Crystal & Symmetry & Method & Local spin moment on Cr [μ_B] \\
\hline
Sc3CrO6 & R-3 & rev-vdW-DF2 & 2.38 \\